First-principles data

| Crystal | Symmetry | Theory | Shortest distance between two atoms [Å] |
|---|---|---|---|
| monoclinic Ba$_{2}$N$_{2}$F | C2/c, #15 | DFT (r2SCAN) | 1.283 |